Simulation summary

| Formula | System | Theory | Remark | Initial-state Ga 1s binding-energy shift (relative to its element's mean in the defect-free film) [eV] | Initial-state Ga 1s binding-energy shift (relative to the same atom without the defect) [eV] |
|---|---|---|---|---|---|
| InGaZnO<sub>4</sub> with an amorphous structure | Ga atom (with a share of the trapped electrons; neighbours O at 1.94, 1.94, 1.96 and 2.03 Å; nearest metal Ga at 2.49 Å; 2.66 Å from the defect) at an O vacancy holding one H (charge -1; as H on metal; the missing O was bonded to 2 Ga and 1 Zn; nearest metals Ga at 1.9 Å, Zn at 2.1 Å, Ga at 2.7 Å, Ga at 3.1 Å and Zn at 3.4 Å) | r2SCAN | not checked against measurements; a learned potential made the glass; it may ionize in a larger cell; metals trap two of the electrons, and in HSE06 such forms are almost never as stable as charge +1; without the cell's charged background, about 0.2 eV higher per unit of positive charge; with the core hole its sign may differ | -0.10 | -0.26 |